| compound | space group | theory | net magnetization [μB/atom] |
|---|---|---|---|
| S$_{4}$O$_{11}$ | P2$_{1}$ | r2SCAN | 0.00 |